Calculated properties

Calculations on an In atom (bonded to 5 O at 2.02 to 2.28 Å) in amorphous In-Ga oxide (In:Ga = 1:2) (defect-free, quenched sample 6) with LAK on r2SCAN geometries (remark: such values missed their lab check, which had only other elements; a learned potential made the glass) yield a ¹¹⁵In NMR quadrupolar coupling parameter C_Q of 340 MHz.
With HSE06 on r2SCAN geometries, we obtain for an In atom (bonded to 5 O; 3.89 Å from the defect) at an O vacancy (charge 0; the missing O was bonded to 3 In; nearest metals In at 1.7 Å, In at 1.8 Å, In at 2.1 Å, In at 3.5 Å and In at 3.8 Å) in a-In-Zn-O (cation ratio In:Zn = 5:1) (remark: such values missed their lab check, which had only other elements; a learned potential made the glass; it may ionize in a larger cell) a ¹¹⁵In NMR quadrupolar coupling parameter C_Q of 166 MHz.